{"formula": "orthorhombic AgCu2Sn(100) surface", "sg": "#31", "case": "6.7-Å-thick slab", "xc": "revPBE", "WF [eV]": 4.33}
{"formula": "monoclinic AuAlC2N4(010) surface", "sg": "#12", "case": "6.3-Å-thick slab", "xc": "DFT-PBEsol", "calculated E_gap [eV]": 3.43}